DFT results

Formula	Space group	System	Method	Remark	Result
VReSe3Te	Pm	-	vdW-DF2	doubtful: it includes the strain energy of another functional's geometry	ΔH_f -0.19 eV per atom
YAu2Al	Fm-3m	-	HSE06	-	DOS within ~0.2 eV of E_F 0.339 states/eV per atom
Na2LiCa6N3Te3	C2/m	cell parameters taken from Na2LiCa6N3Se3	r2SCAN	-	average distance from each atom to its closest neighbor 2.442 angstrom; mean distance between the Te site and its first-shell neighbors 3.270 angstrom
Ca2NiZn2	Immm	-	PET-OMat-S (machine-learned potential)	-	bulk modulus 45 GPa